Calculated properties

Compound & Space group & System & Theory & Mean atomic volume [Å^3/atom] \\
\hline
Al$_3$C$_4$Zr$_2$ & P6$_3$/mmc, No. 194 & +2% biaxial strain in the (11-20) plane & SevenNet-l3i5 (machine-learned potential) & 12.5 \\
Al$_6$GaN$_8$Sb & Pm, No. 6 & - & PET-OMAD-S (machine-learned potential) & 11.4 \\
NaLiTa2O6 & R3 & - & PBEsol & 11.3 \\
AlNb3 & R-3m & - & MACE-MPA-0 (machine-learned potential) & 17.6 \\